First-principles data

According to PBEsol, InGaAl2N4 in Cm has a computed electronic band gap of 1.69 eV.